Simulation summary

hexagonal C$_3$CoN$_3$Sr$_3$ (space group P6$_3$/m) by r²SCAN -> B/G 2.38, v$_l$ 5.24 km/s, sound velocity v$_T$ (shear mode) 2.72 km/s, v$_m$ 3.04 km/s, T$_{Debye}$ 348 K, minimum lattice contribution to the thermal conductivity 0.88 W/(m K)
C13H16N2O3 (space group P-1) by r2SCAN+rVV10 -> B/G 3.01, v$_l$ 4.01 km/s, sound velocity v$_T$ (shear mode) 1.93 km/s, v$_m$ 2.17 km/s, T$_{Debye}$ 317 K, minimum lattice contribution to the thermal conductivity 1.1 W/(m K)
tetragonal CoLa$_2$O$_{10}$Ti$_3$ (space group I$\bar{4}$m2) by r2SCAN+U -> B/G 2.06, v$_l$ 6.87 km/s, sound velocity v$_T$ (shear mode) 3.73 km/s, v$_m$ 4.16 km/s, T$_{Debye}$ 535 K, minimum lattice contribution to the thermal conductivity 1.5 W/(m K)
monoclinic Mn$_2$Se$_3$V (space group P2$_1$/m) by r2SCAN+rVV10 -> B/G 1.67, v$_l$ 3.08 km/s, sound velocity v$_T$ (shear mode) 1.78 km/s, v$_m$ 1.97 km/s, T$_{Debye}$ 212 K, minimum lattice contribution to the thermal conductivity 0.48 W/(m K)
tetragonal O$_6$Ru$_2$Zn (space group P4$_2$/mnm) by r²SCAN -> B/G 2.68, v$_l$ 7.08 km/s, sound velocity v$_T$ (shear mode) 3.53 km/s, v$_m$ 3.96 km/s, T$_{Debye}$ 537 K, minimum lattice contribution to the thermal conductivity 1.6 W/(m K)
hexagonal GeNb$_2$V$_3$ (space group P6$_3$/mmc) by r²SCAN (remark: metallic, and in good metals electrons carry most of the heat) -> B/G 2.75, v$_l$ 6.12 km/s, sound velocity v$_T$ (shear mode) 3.03 km/s, v$_m$ 3.40 km/s, T$_{Debye}$ 410 K, minimum lattice contribution to the thermal conductivity 1.1 W/(m K)
cubic Cr$_3$NRh (space group Pm$\bar{3}$m) by r²SCAN (remark: metallic, and in good metals electrons carry most of the heat) -> B/G 1.61, v$_l$ 6.27 km/s, sound velocity v$_T$ (shear mode) 3.66 km/s, v$_m$ 4.06 km/s, T$_{Debye}$ 526 K, minimum lattice contribution to the thermal conductivity 1.4 W/(m K)
Gd2SiO5 (space group C2/c) by r²SCAN -> B/G 1.50, v$_l$ 5.07 km/s, sound velocity v$_T$ (shear mode) 3.01 km/s, v$_m$ 3.34 km/s, T$_{Debye}$ 413 K, minimum lattice contribution to the thermal conductivity 1.1 W/(m K)
Ba3Mg2Au4Zn2 (space group P-3m1) by r²SCAN (remark: metallic, and in good metals electrons carry most of the heat) -> B/G 4.97, v$_l$ 2.70 km/s, sound velocity v$_T$ (shear mode) 1.07 km/s, v$_m$ 1.22 km/s, T$_{Debye}$ 119 K, minimum lattice contribution to the thermal conductivity 0.29 W/(m K)
rhombohedral Rb$_8$Tl$_{11}$ (space group R$\bar{3}$c) by r²SCAN (remark: metallic, and in good metals electrons carry most of the heat) -> B/G 1.55, v$_l$ 1.82 km/s, sound velocity v$_T$ (shear mode) 1.07 km/s, v$_m$ 1.19 km/s, T$_{Debye}$ 100 K, minimum lattice contribution to the thermal conductivity 0.18 W/(m K)
orthorhombic Ga$_6$Ni$_5$ (space group Immm) by r²SCAN (remark: metallic, and in good metals electrons carry most of the heat) -> B/G 2.57, v$_l$ 5.31 km/s, sound velocity v$_T$ (shear mode) 2.69 km/s, v$_m$ 3.01 km/s, T$_{Debye}$ 385 K, minimum lattice contribution to the thermal conductivity 1.1 W/(m K)
hexagonal AlC$_2$Mn$_4$Zn (space group P$\bar{6}$m2) by r²SCAN (remark: metallic, and in good metals electrons carry most of the heat) -> B/G 1.44, v$_l$ 6.79 km/s, sound velocity v$_T$ (shear mode) 4.08 km/s, v$_m$ 4.51 km/s, T$_{Debye}$ 597 K, minimum lattice contribution to the thermal conductivity 1.6 W/(m K)
La2MoCrC3 (space group Cm) by r²SCAN (remark: metallic, and in good metals electrons carry most of the heat) -> B/G 1.89, v$_l$ 5.36 km/s, sound velocity v$_T$ (shear mode) 2.99 km/s, v$_m$ 3.32 km/s, T$_{Debye}$ 393 K, minimum lattice contribution to the thermal conductivity 1.0 W/(m K)
monoclinic C$_7$H$_6$N$_4$NiS$_2$ (space group P2$_1$/c) by r2SCAN+rVV10 -> B/G 2.69, v$_l$ 4.03 km/s, sound velocity v$_T$ (shear mode) 2.01 km/s, v$_m$ 2.25 km/s, T$_{Debye}$ 284 K, minimum lattice contribution to the thermal conductivity 0.80 W/(m K)
triclinic C$_{25}$H$_{27}$N$_3$O$_4$ (space group P1) by r2SCAN+rVV10 -> B/G 3.27, v$_l$ 3.43 km/s, sound velocity v$_T$ (shear mode) 1.60 km/s, v$_m$ 1.80 km/s, T$_{Debye}$ 257 K, minimum lattice contribution to the thermal conductivity 0.84 W/(m K)
LaRh2P (space group Cmmm) by r²SCAN (remark: metallic, and in good metals electrons carry most of the heat) -> B/G 2.39, v$_l$ 5.20 km/s, sound velocity v$_T$ (shear mode) 2.69 km/s, v$_m$ 3.02 km/s, T$_{Debye}$ 340 K, minimum lattice contribution to the thermal conductivity 0.85 W/(m K)